First-principles data

With GGA-PBEsol, we obtain for Ti3Zn2Sn (space group P4/mmm) an elastic stiffness constant C33 of 156.2 GPa, an elastic stiffness constant C44 of 77.64 GPa, a Poisson's ratio (Voigt–Reuss–Hill average) of 0.319, a polycrystalline P-wave velocity of 5.200 km/s, a S-wave velocity of the polycrystalline material of 2.680 km/s and a Debye temperature from elastic wave velocities of 353.5 K.

Calculations on Nb4B2SnSe (space group P-6m2) with GGA-PBEsol yield an elastic stiffness constant C33 of 272.2 GPa, an elastic stiffness constant C44 of 140.8 GPa, a Poisson's ratio (Voigt–Reuss–Hill average) of 0.259, a polycrystalline P-wave velocity of 6.176 km/s, a S-wave velocity of the polycrystalline material of 3.522 km/s and a Debye temperature from elastic wave velocities of 468.0 K.

With rVV10, we obtain for V2W2O11 (space group R-3m) an elastic stiffness constant C33 of 55.61 GPa, an elastic stiffness constant C44 of 19.82 GPa and a Poisson's ratio (Voigt–Reuss–Hill average) of 0.323.

Calculations on Ba3Ti2S7 (space group I4/mmm) with GGA-PBEsol yield an elastic stiffness constant C33 of 115.7 GPa, an elastic stiffness constant C44 of 23.72 GPa, a Poisson's ratio (Voigt–Reuss–Hill average) of 0.299, a polycrystalline P-wave velocity of 5.040 km/s, a S-wave velocity of the polycrystalline material of 2.696 km/s and a Debye temperature from elastic wave velocities of 314.0 K.

Calculations on RbKMgH4 (space group I4mm) with PBEsol+D4 yield an elastic stiffness constant C33 of 41.47 GPa, an elastic stiffness constant C44 of 12.15 GPa, a Poisson's ratio (Voigt–Reuss–Hill average) of 0.207, a polycrystalline P-wave velocity of 4.472 km/s, a S-wave velocity of the polycrystalline material of 2.718 km/s and a Debye temperature from elastic wave velocities of 356.5 K.

With GGA-PBEsol, we obtain for Cd3BeSeTe3 (space group R3m) an elastic stiffness constant C33 of 89.50 GPa, an elastic stiffness constant C44 of 13.93 GPa, a Poisson's ratio (Voigt–Reuss–Hill average) of 0.341, a polycrystalline P-wave velocity of 3.461 km/s, a S-wave velocity of the polycrystalline material of 1.699 km/s and a Debye temperature from elastic wave velocities of 183.9 K.

With GGA-PBEsol, we obtain for SrTi2Pt2 (space group I4/mmm) an elastic stiffness constant C33 of 152.0 GPa, an elastic stiffness constant C44 of 40.98 GPa, an orientationally averaged unscreened plasma frequency of 3.345 eV, an in-plane Drude plasma frequency of 3.682 eV, a c-axis Drude plasma frequency of 2.542 eV and a bulk resistivity × MFP, directional mean of 16.97 10⁻¹⁶ Ω m².

With LDA, we obtain for Ag4Br3I (space group I-42m) an elastic stiffness constant C33 of 43.96 GPa, an elastic stiffness constant C44 of 6.82 GPa, a Poisson's ratio (Voigt–Reuss–Hill average) of 0.451, a polycrystalline P-wave velocity of 2.876 km/s, a S-wave velocity of the polycrystalline material of 0.857 km/s and a Debye temperature from elastic wave velocities of 94.28 K.

Calculations on Hf3NbCN3 (space group I4mm) with GGA-PBEsol yield an elastic stiffness constant C33 of 575.6 GPa, an elastic stiffness constant C44 of 146.1 GPa, a Poisson's ratio (Voigt–Reuss–Hill average) of 0.233, a polycrystalline P-wave velocity of 6.487 km/s, a S-wave velocity of the polycrystalline material of 3.828 km/s and a Debye temperature from elastic wave velocities of 561.1 K.

Calculations on Co2AlGe2 (space group P-3m1) with GGA-PBEsol yield an elastic stiffness constant C33 of 362.9 GPa, an elastic stiffness constant C44 of 61.24 GPa, a Poisson's ratio (Voigt–Reuss–Hill average) of 0.297, a polycrystalline P-wave velocity of 5.905 km/s, a S-wave velocity of the polycrystalline material of 3.170 km/s and a Debye temperature from elastic wave velocities of 445.9 K.

Calculations on LuB2C2 (space group I4/mcm) with GGA-PBEsol yield an elastic stiffness constant C33 of 232.6 GPa, an elastic stiffness constant C44 of 78.81 GPa, a Poisson's ratio (Voigt–Reuss–Hill average) of 0.241, a polycrystalline P-wave velocity of 6.742 km/s, a S-wave velocity of the polycrystalline material of 3.936 km/s and a Debye temperature from elastic wave velocities of 613.5 K.

With GGA-PBEsol, we obtain for Ti5Rh (space group P4/mmm) an elastic stiffness constant C33 of 158.1 GPa, an elastic stiffness constant C44 of 79.81 GPa, an orientationally averaged unscreened plasma frequency of 4.362 eV, an in-plane Drude plasma frequency of 5.058 eV, a c-axis Drude plasma frequency of 2.436 eV and a bulk resistivity × MFP, directional mean of 8.119 10⁻¹⁶ Ω m².